Calculated properties

According to r2SCAN on HSE06 geometries, Zr_Hf–Zr_Hf in HfO2 (Pca2_1, No. 29) (charge -1, spin 1/2, about C1 symmetry, nucleus: O with 2 Hf at 2.01 to 2.08 Å and 1 Zr at 2.19 Å, 3.58 Å from the atom with the most spin) (remark: the electron may be partly the host's own; in a test radical the isotropic part was over 25% off the all-electron value) has a ¹⁷O Fermi contact term of -19.4 MHz and an A_dip(¹⁷O) (A∥ = A_iso + 2A_dip) of -4.53 MHz.